{"formula": "substitutional Mo at the Al site of the Σ5 (310)[001] symmetric tilt grain boundary in CsCl-type RhAl", "case": "Al-site substitution, d = 1.9 Å from the GB plane, GB area per solute 0.84 nm²", "xc": "DFT-r2SCAN", "remark": "not checked against measurements", "segregation energy from a substitutional site in bulk RhAl (negative if bound) [eV]": -0.84}